Simulation summary

| formula | symmetry | functional | adsorption energy of H by HSE06+D4 [eV] |
|---|---|---|---|
| (001) Cu2MgSnS4 surface | No. 121 | the study of adsorption in HSE06+D4 (starting from r2SCAN+rVV10's structures) | 1.08 |